Calculated properties

We ran HSE06 on a nitrogen–nitrogen defect pair (N_{O}–N_{O}) in monoclinic HfO2 (first O site 4-coordinate by Hf, mean 2.20 Å, second O site 4-coordinate by Hf, mean 2.20 Å, spin-only moments 1 μB (charge -1) and 0 μB (charge -2), charge -2 in a higher-lying local minimum) (remark: one charge is never the lowest (negative U); the pair isn't bound at some charges; such barriers missed their lab check, and real ones can be far lower) and found that its Eb,n (classical, CC diagram, q = -1 before capture) is 1.24 eV and its electron capture barrier from Marcus theory (initial charge state -1) is 1.60 eV.

We ran HISS on a nitrogen–oxygen defect pair (N_{i}–O_{i}) in Si (spin state with total moment 1 μB for defect charge 0 and 0 μB for defect charge -1) (remark: one charge is never the lowest (negative U); such barriers missed their lab check, and real ones can be far lower) and found that its Eb,n (classical, CC diagram, q = 0 before capture) is 0.03 eV, its electron capture barrier from Marcus theory (initial charge state 0) is 0.03 eV and its nonradiative hole capture barrier in the Marcus approximation, charge state -1 before capture is 1.25 eV.

When a zirconium–hydrogen defect pair (Zr_{Si}–H_{i}) in alpha-quartz SiO2 (total magnetic moment 1 μB for q = 0 and 0 μB for q = -1, metastable configuration at q = -1) is calculated with DD-r2SCAN (remark: one charge is never the lowest (negative U); one vibration describes it poorly; such barriers missed their lab check, and real ones can be far lower), the Eb,n (classical, CC diagram, q = 0 before capture) is 0.01 eV, the electron capture barrier from Marcus theory (initial charge state 0) is 0.00 eV and the nonradiative hole capture barrier in the Marcus approximation, charge state -1 before capture is 1.44 eV.

We ran HSE06 on a calcium–vacancy defect pair (Ca_{Al}–V_{Al}) in AlN (spin state with total moment 0 μB for defect charge 0 and 1 μB for defect charge -1) (remark: a lower electronic state was found; from an extrapolated curve; such barriers missed their lab check, and real ones can be far lower) and found that its Eb,n (classical, CC diagram, q = 0 before capture) is 1.66 eV.

When a molybdenum–hydrogen defect pair (Mo_{In}–H_{i}) in bixbyite In2O3 (No. 206) (on In bonded to 6 O at 2.19 Å on average, magnetization 1 μB per cell at charge +3 and 2 μB per cell at charge +2) is calculated with HSE06 (remark: the pair isn't bound at some charges; the host also self-traps holes; from an extrapolated curve; such barriers missed their lab check, and real ones can be far lower), the classical hole-capture energy barrier from the crossing of the configuration-coordinate curves, initial charge +2 is 0.28 eV and the nonradiative hole capture barrier in the Marcus approximation, charge state +2 before capture is 0.21 eV.

We ran HISS on a silicon–vacancy defect pair (Si_{C}–V_{C}) in 4H-SiC (hexagonal and quasi-cubic C sites, net spin 1 μB at charge +1 and 0 μB at charge 0, metastable configuration at charge +1) (remark: such barriers missed their lab check, and real ones can be far lower) and found that its Eb,n (classical, CC diagram, q = +1 before capture) is 1.51 eV, its electron capture barrier from Marcus theory (initial charge state +1) is 0.77 eV and its nonradiative hole capture barrier in the Marcus approximation, charge state 0 before capture is 0.31 eV.

We ran DD-r2SCAN on an aluminum–hydrogen defect pair (Al_{Ga}–H_{i}) in GaN (spin state with total moment 1 μB for defect charge 0 and 0 μB for defect charge -1) (remark: one charge is never the lowest (negative U); the pair isn't bound at some charges; such barriers missed their lab check, and real ones can be far lower) and found that its Eb,n (classical, CC diagram, q = 0 before capture) is 0.03 eV, its electron capture barrier from Marcus theory (initial charge state 0) is 0.05 eV and its nonradiative hole capture barrier in the Marcus approximation, charge state -1 before capture is 0.25 eV.

When a gallium–hydrogen defect pair (Ga_{Al}–H_{i}) in alpha-Al2O3 (total magnetic moment 1 μB for q = -2 and 0 μB for q = -3, metastable configuration at q = -2) is calculated with r2SCAN (remark: it has rearranged away from the named sites; the pair isn't bound at some charges; such barriers missed their lab check, and real ones can be far lower), the Eb,n (classical, CC diagram, q = -2 before capture) is 0.17 eV and the electron capture barrier from Marcus theory (initial charge state -2) is 0.15 eV.

When a phosphorus–phosphorus defect pair (P_{Si}–P_{Si}) in β-Si3N4 (total magnetic moment 1 μB for q = +1 and 0 μB for q = 0, metastable configuration at q = 0) is calculated with r2SCAN (remark: one charge is never the lowest (negative U); such barriers missed their lab check, and real ones can be far lower), the Eb,n (classical, CC diagram, q = +1 before capture) is 0.54 eV, the electron capture barrier from Marcus theory (initial charge state +1) is 0.21 eV and the nonradiative hole capture barrier in the Marcus approximation, charge state 0 before capture is 0.22 eV.

We ran HISS on yttrium at the titanium position in anatase TiO2 (No. 141) (spin state with total moment 2 μB for defect charge +1 and 1 μB for defect charge 0) (remark: the same atoms are lower as another defect; such barriers missed their lab check, and real ones can be far lower) and found that its Eb,n (classical, CC diagram, q = +1 before capture) is 0.31 eV and its electron capture barrier from Marcus theory (initial charge state +1) is 0.25 eV.

We ran HISS on tantalum at the cadmium position in CdTe (spin state with total moment 1 μB for defect charge +2 and 2 μB for defect charge +1) (remark: such barriers missed their lab check, and real ones can be far lower) and found that its Eb,n (classical, CC diagram, q = +2 before capture) is 0.98 eV, its electron capture barrier from Marcus theory (initial charge state +2) is 1.01 eV, its classical hole-capture energy barrier from the crossing of the configuration-coordinate curves, initial charge +1 is 0.03 eV and its nonradiative hole capture barrier in the Marcus approximation, charge state +1 before capture is 0.03 eV.

We ran HSE06 on an oxygen-site vacancy in rutile GeO2 (spin state with total moment 0 μB for defect charge +2 and 1 μB for defect charge +1) (remark: one charge is never the lowest (negative U); from an extrapolated curve; such barriers missed their lab check, and real ones can be far lower) and found that its Eb,n (classical, CC diagram, q = +2 before capture) is 0.00 eV, its electron capture barrier from Marcus theory (initial charge state +2) is 0.01 eV and its nonradiative hole capture barrier in the Marcus approximation, charge state +1 before capture is 0.46 eV.

When an aluminum–vacancy defect pair (Al_{Ga}–V_{O}) in beta-Ga2O3 (O site with 3 Ga neighbours at a mean 1.91 Å and Ga site with 6 O neighbours at a mean 2.00 Å, magnetic moment 1 μ_B at q = +1 and 0 μ_B at q = 0, metastable configuration at q = 0) is calculated with HSE06 (remark: one charge is never the lowest (negative U); the pair isn't bound at some charges; the host also self-traps holes; such barriers missed their lab check, and real ones can be far lower), the classical hole-capture energy barrier from the crossing of the configuration-coordinate curves, initial charge 0 is 0.22 eV and the nonradiative hole capture barrier in the Marcus approximation, charge state 0 before capture is 0.26 eV.

We ran r2SCAN on Cu on Zr's site in monoclinic ZrO2 (P21/c) (net spin 0 μB at charge -1 and 1 μB at charge -2) (remark: the spin is unsure; the host also self-traps holes; such barriers missed their lab check, and real ones can be far lower) and found that its classical hole-capture energy barrier from the crossing of the configuration-coordinate curves, initial charge -2 is 0.04 eV and its nonradiative hole capture barrier in the Marcus approximation, charge state -2 before capture is 0.03 eV.

We ran r2SCAN on phosphorus at the silicon position in sinoite (Si2N2O) (spin state with total moment 1 μB for defect charge 0 and 0 μB for defect charge -1) (remark: one charge is never the lowest (negative U); it has rearranged away from the named sites; one vibration describes it poorly; such barriers missed their lab check, and real ones can be far lower) and found that its Eb,n (classical, CC diagram, q = 0 before capture) is 0.00 eV, its electron capture barrier from Marcus theory (initial charge state 0) is 0.00 eV, its classical hole-capture energy barrier from the crossing of the configuration-coordinate curves, initial charge -1 is 0.69 eV and its nonradiative hole capture barrier in the Marcus approximation, charge state -1 before capture is 0.10 eV.

We ran HSE06 on vanadium at the lanthanum position in hexagonal La2O3 (spin state with total moment 1 μB for defect charge +1 and 2 μB for defect charge 0) (remark: the host also self-traps holes; from an extrapolated curve; such barriers missed their lab check, and real ones can be far lower) and found that its classical hole-capture energy barrier from the crossing of the configuration-coordinate curves, initial charge 0 is 0.47 eV.